Task: estimate the HSE12 result for BaV2P2 in I4/mmm.
Answer: electronic DOS in a window of about ±0.4 eV centered on the Fermi energy 0.401 states/eV per atom

Task: estimate the BEEF-vdW result for Sc4AsTe2Se2 in C2/m, monoclinic.
Answer: E_form -1.33 eV/atom

Q: What does r²SCAN+D4 give for the Mg2RaS3(010) surface in Immm, orthorhombic (slab thickness = 7.8 Å)?
A: The specific surface energy is 0.59 J/m².

Task: estimate the DFT-HSE06 result for a Cl dopant on a F site (ClF) in MoLi2NaF6 in R-3, rhombohedral (on 1 of 24 sublattice sites).
Answer: a-axis lattice constant 5.380 Å, unit-cell edge length c 15.00 Å, mean dopant–neighbour distance over the 4 closest atoms 2.571 Å and atomic volume change ΔΩ/Ω_0 3.379 %

Q: What does HSE12s give for CdBeSe2 in Pmc2_1, orthorhombic?
A: The computed minimum vertical band gap is 2.582 eV.

Q: What does WC give for NbW3Mo2 in P4/mmm?
A: The electronic DOS in a window of about ±0.2 eV centered on the Fermi energy is 0.480 states/eV per atom.

Task: estimate the r²SCAN+SOC result for a neutral Rb vacancy (VRb) in rubidium hexachlorotechnetate(IV) (Rb2TcCl6) in Fm-3m, cubic (36 atoms per supercell).
Answer: electronic DOS in a window of about ±0.4 eV centered on the Fermi energy 0.864 states/eV per atom

Q: What does DFT-PBEsol give for Al6MoNb in C2/m, monoclinic?
A: The electronic DOS in a window of about ±0.2 eV centered on the Fermi energy is 0.299 states/eV per atom, the spin polarization near E_F is 18.77 % and the largest on-site spin moment is 0.359 μ_B.

Q: What does r²SCAN+D3(BJ) give for Cl substituting for S (site 7 of 9) in Hf3Zr2S9Se in P3m1 (1 in 27)?
A: The substitutional energy is 0.08 eV.

Q: What does DFT-r2SCAN give for a neutral Al vacancy (VAl) (site 2 of 2) in Al3Ru6NbTi2 in C2/m, monoclinic (24 atoms per supercell)?
A: The average displacement of first-nearest-neighbor atoms away from the defect site is -0.022 Å and the maximum change in position of a host atom is 0.030 Å.

Task: estimate the DFT-r2SCAN result for a neutral H vacancy (VH) in LiH2AsOF6 in Imma, orthorhombic (44 atoms per supercell) (remark: doubtful: differences from other cells or methods may come from unequal k-meshes, smearings or other settings).
Answer: largest on-site spin moment 0.420 μ_B

Task: estimate the vdW-DF-cx result for Al6Ga2Ru in P31m, trigonal.
Answer: electronic DOS in a window of about ±0.4 eV centered on the Fermi energy 0.288 states/eV per atom